r2SCAN predicts that rhombohedral Ag3TaSSe3 (R3m) (-2.25% biaxial strain in the (0001) plane, other dimensions held) has an E_strain of 4.588 meV/atom and a mean in-plane stress (negative in compression) of -1.165 GPa.
PBEsol+D3 predicts that rock-salt MgSe (+1.2% uniaxial strain along [001]) has an E_strain of 1.110 meV/atom and a uniaxial normal stress (compression negative) of 1.444 GPa.